First-principles data

formula	symmetry	method	remark	bulk modulus B0 [GPa]
HfNbMo2C4	Pmm2	DFT-PBEsol	-	319
Ba2LiMgAu4Zn4	C2/m	PET-OMat-S (machine-learned potential)	-	51
BiCu2Sn4	R-3m	DFT-PBEsol	-	68
ZnTl2	I4/mcm	hybrid DFT (HSE06)	-	30
Zr4CO3	P2/m	MACE-MPA-0 (machine-learned potential)	doubtful: it relaxed to a cell whose proportions differ from the given one's by over 8%	204
Y4Ti4Ga3Ge	I4mm	DFT (r2SCAN)	doubtful	79
Y5In	P4/mmm	DFT (r2SCAN)	-	43
NaMoO2	R-3m	DFT-PBEsol	-	168
Hf2RuAl3	R-3m	DFT-PBEsol	-	153
Tl2SiCl6	Fm-3m	DFT-PBEsol	-	19
SrIn2H2	P-3m1	PET-OMat-S (machine-learned potential)	-	34
Ag2ZnPbS4	I-4	DFT-PBEsol	-	63
Ge3Si4C7	R3m	DFT-PBEsol	-	206
LiBaSH	P4/nmm	DFT (LDA)	-	38
Ag4Br3I	I-42m	DFT (LDA)	-	41
Hg3Zn4Se7	R3	Stillinger-Weber (force field)	-	61
W2MoGeC4	P3m1	PET-OMat-S (machine-learned potential)	-	209
TaMo2N3	Amm2	PET-OMAD-S (machine-learned potential)	-	328
Ta3CuAl2	P2/m	DFT-PBEsol	-	174
In3GaN2SbAs	Cm	SevenNet-0 (machine-learned potential)	doubtful: it relaxed to a cell whose proportions differ from the given one's by over 8%	52
Zr7TiC2N2	Imm2	DFT-PBEsol	-	177
strontium nitride bromide	R3m	DFT-PBEsol	-	49
MgPd2Cd3	P6/mmm	HSEsol	-	88
CaAl2SiSn	P3m1	DFT-PBEsol	-	55
NbRu5	Cmmm	DFT-PBEsol	-	303
LiZnBO3	P-1	DFT-PBEsol	-	61
Pb3Hf2ZrO9	P3m1	DFT-PBEsol	-	137
Nb2V3Al	R-3m	HSE12s	-	193
KNaZnTe2	I-4m2	DFT (LDA)	-	25
Al5N4P	Imm2	DFT-PBEsol	-	162
Au3AlRh2S6	C2/m	DFT-PBEsol	-	108
Pb2Ge3	Imma	PET-OMAD-S (machine-learned potential)	-	43